{"formula": "Li3InAs2Mo2O14", "sg": "P-1", "xc": "DFT-PBE", "mean electron effective mass [electron masses]": 3.18}
{"formula": "Ag3Cl2Br", "sg": "Immm", "xc": "GFN1-xTB (tight binding)", "mean electron effective mass [electron masses]": 0.70}
{"formula": "TaPO5", "sg": "C2/c", "xc": "DFT-r2SCAN", "mean electron effective mass [electron masses]": 0.87}
{"formula": "GaSc4N5", "sg": "C2/m", "case": "+2% equibiaxial strain in (100), other strain components zero", "xc": "DFT-PBE", "mean electron effective mass [electron masses]": 0.33}
{"formula": "AlIn2As2P", "sg": "P3m1", "case": "external pressure of 3 GPa", "xc": "DFT-PBEsol", "mean electron effective mass [electron masses]": 0.06}
{"formula": "NiZrGe half-Heusler", "xc": "DFT-PBE", "mean electron effective mass [electron masses]": 0.67}
{"formula": "AsAl2BN4", "sg": "Pm", "case": "+0.75% (001) biaxial strain", "xc": "DFT-PBE", "mean electron effective mass [electron masses]": 0.96}
{"formula": "antimony telluroiodide", "sg": "P2_1/c", "xc": "r²SCAN+D3(BJ)", "mean electron effective mass [electron masses]": 0.23}